Computed values

NaLi2Np3S6 (C2/m, monoclinic) | r2SCAN | effective density of valence states at 300 K 4.5e+19 per cm³ | distance to the next valence band of its spin 0.04 eV | distance to the valence top of the other spin 2.45 eV
MgVP2O7 (P-1, triclinic) | r2SCAN+U | effective density of valence states at 300 K 1e+21 per cm³ | distance to the next valence band of its spin 0.00 eV
RbCu(CO3)2 (R-3, rhombohedral) | r2SCAN | effective density of valence states at 300 K 7.1e+20 per cm³ | distance to the next valence band of its spin 0.10 eV | distance to the valence top of the other spin 0.01 eV
RbBiCuCl6 (C2) | r2SCAN+rVV10 | effective density of valence states at 300 K 4.7e+20 per cm³ | distance to the next valence band of its spin 0.01 eV | distance to the valence top of the other spin 0.04 eV
TiVMo2O6 (R3, rhombohedral) | r2SCAN+U | effective density of valence states at 300 K 1.8e+20 per cm³ | distance to the next valence band of its spin 0.05 eV | distance to the valence top of the other spin 0.82 eV
GdYCBr2 (P3m1, trigonal) | r2SCAN+rVV10 | effective density of valence states at 300 K 1.2e+20 per cm³ | distance to the next valence band of its spin 0.00 eV | distance to the valence top of the other spin 0.11 eV
K2Cu2NpS4 (C2/m, monoclinic) | r2SCAN | effective density of valence states at 300 K 6.6e+19 per cm³ | distance to the next valence band of its spin 0.36 eV | distance to the valence top of the other spin 0.13 eV
LiNpSn2Cl8 (P-1, triclinic) | r2SCAN+rVV10 | effective density of valence states at 300 K 4.5e+20 per cm³ | distance to the next valence band of its spin 0.08 eV | distance to the valence top of the other spin 1.25 eV
GdY2N3 (P-3m1) | r2SCAN | effective density of valence states at 300 K 1.4e+19 per cm³ | distance to the next valence band of its spin 0.00 eV | distance to the valence top of the other spin 0.40 eV
Rb3KCr2Cl9 (P-3m1, trigonal) | r2SCAN+U+rVV10 | effective density of valence states at 300 K 4.7e+19 per cm³ | distance to the next valence band of its spin 1.66 eV | distance to the valence top of the other spin 2.11 eV
SnNbF6 (C2/m, monoclinic) | r2SCAN | effective density of valence states at 300 K 8.2e+20 per cm³ | distance to the next valence band of its spin 2.74 eV | distance to the valence top of the other spin 2.78 eV
KMnGa2(PO4)3·2H2O (C2/c, monoclinic) | r2SCAN+U | effective density of valence states at 300 K 9e+20 per cm³ | distance to the next valence band of its spin 0.00 eV | distance to the valence top of the other spin 1.44 eV
CuNpCl5 (C2/c, monoclinic) | r2SCAN+rVV10 | effective density of valence states at 300 K 3.3e+20 per cm³ | distance to the next valence band of its spin 0.00 eV | distance to the valence top of the other spin 0.20 eV
Rb2Li2RhO4 (C2/m, monoclinic) | r2SCAN | effective density of valence states at 300 K 2.4e+20 per cm³ | distance to the next valence band of its spin 0.42 eV | distance to the valence top of the other spin 0.24 eV
TlPaVO5 (C2/c, monoclinic) | r2SCAN | effective density of valence states at 300 K 8.4e+19 per cm³ | distance to the next valence band of its spin 0.10 eV | distance to the valence top of the other spin 2.56 eV
MgCoSn2V3(PO4)6 (P1) | r2SCAN+U | effective density of valence states at 300 K 9e+20 per cm³ | distance to the next valence band of its spin 0.03 eV | distance to the valence top of the other spin 1.15 eV
CrF3 (R-3) | r2SCAN+U+rVV10 | effective density of valence states at 300 K 3.1e+21 per cm³ | distance to the next valence band of its spin 0.01 eV | distance to the valence top of the other spin 2.34 eV
KCa2PuO6 (R3, rhombohedral) | r2SCAN | effective density of valence states at 300 K 4.6e+20 per cm³ | distance to the next valence band of its spin 0.12 eV | distance to the valence top of the other spin 0.02 eV
TlCuVCl5 (C2/c, monoclinic) | r2SCAN+U+rVV10 | effective density of valence states at 300 K 2e+20 per cm³ | distance to the next valence band of its spin 0.00 eV | distance to the valence top of the other spin 0.24 eV
Na3V(BO3)(PO4) (P21/m, monoclinic) | r2SCAN+U | effective density of valence states at 300 K 5e+20 per cm³ | distance to the next valence band of its spin 0.09 eV | distance to the valence top of the other spin 1.52 eV
TlIn2NpI6 (R3, rhombohedral) | r2SCAN+rVV10 | effective density of valence states at 300 K 6.6e+19 per cm³ | distance to the next valence band of its spin 0.01 eV | distance to the valence top of the other spin 0.24 eV
MgMnBr6 (P-31m, trigonal) | r2SCAN+U+rVV10 | effective density of valence states at 300 K 7.7e+19 per cm³ | distance to the next valence band of its spin 0.48 eV | distance to the valence top of the other spin 0.04 eV
MgMnFeO4 (P4122, tetragonal) | r2SCAN+U | effective density of valence states at 300 K 1.4e+20 per cm³ | distance to the next valence band of its spin 0.00 eV | distance to the valence top of the other spin 0.68 eV
MnP3O9 (Cc) | r2SCAN+U | effective density of valence states at 300 K 1.1e+21 per cm³ | distance to the next valence band of its spin 0.00 eV | distance to the valence top of the other spin 0.52 eV
C9H18Cu2N7 (P-1, triclinic) | r2SCAN+rVV10 | effective density of valence states at 300 K 3.3e+20 per cm³ | distance to the next valence band of its spin 0.00 eV | distance to the valence top of the other spin 0.15 eV
Co3F8·2H2O (P-1) | r2SCAN+U | effective density of valence states at 300 K 1.3e+21 per cm³ | distance to the next valence band of its spin 0.00 eV | distance to the valence top of the other spin 0.42 eV
GdAtBr2 (C2/m, monoclinic) | r2SCAN+rVV10 | effective density of valence states at 300 K 7.9e+19 per cm³ | distance to the next valence band of its spin 0.07 eV
Ce5C2Br9 (Pnma, orthorhombic) | r2SCAN+U | effective density of valence states at 300 K 2.2e+20 per cm³ | distance to the next valence band of its spin 0.00 eV | distance to the valence top of the other spin 0.01 eV
BaLuCo4O7 (Pna21) | r2SCAN+U | effective density of valence states at 300 K 5.9e+20 per cm³ | distance to the next valence band of its spin 0.00 eV | distance to the valence top of the other spin 0.07 eV
Fe2GeO5 (P-1, triclinic) | r2SCAN+U | effective density of valence states at 300 K 1.2e+20 per cm³ | distance to the next valence band of its spin 0.00 eV | distance to the valence top of the other spin 0.16 eV
Na2Ce2NpS6 (C2/m, monoclinic) | r2SCAN+rVV10 | effective density of valence states at 300 K 8.8e+20 per cm³ | distance to the next valence band of its spin 0.00 eV | distance to the valence top of the other spin 1.94 eV
Tl2CdUBr8 (P2/m, monoclinic) | r2SCAN+U | effective density of valence states at 300 K 1.1e+20 per cm³ | distance to the next valence band of its spin 0.03 eV | distance to the valence top of the other spin 0.13 eV